Simulation summary

| Compound | Symmetry | Case | Functional | Remark | Specific surface energy [J/m^2] |
|---|---|---|---|---|---|
| Cd3Zn2Se2Te3 | Imm2 | (100) surface, 6.5 Å film | HSE | - | 0.3 |
| B5P2AsSb2(010) surface | Imm2 | 6.8 Å thin film | optB86b-vdW | doubtful: it includes the strain energy of another functional's geometry | 1.5 |
| Heusler ScPd2In(110) surface | - | 6.9 Å thin film | HISS | doubtful: it includes the strain energy of another functional's geometry | 1.3 |
| SrCaNCl(11-20) surface | R3m | 7.5 Å thin film | SCAN+rVV10 | doubtful: it includes the strain energy of another functional's geometry | 1.0 |
| LaFeAl4(001) surface | Pmma | 20.7 Å thin film | LDA | doubtful: it includes the strain energy of another functional's geometry | 1.3 |
| Zr2W2C3(11-20) surface | R-3m | 6.3 Å thin film | HSE12s | doubtful: it includes the strain energy of another functional's geometry | 3.3 |
| Fe5Si(10-10) surface | P-3m1 | 6.8 Å thin film | r²SCAN+SOC | doubtful: it includes the strain energy of another functional's geometry | 2.5 |
| CsSbF4 | C2 | (100) surface, 7.5 Å film | GGA-PBEsol | - | 0.1 |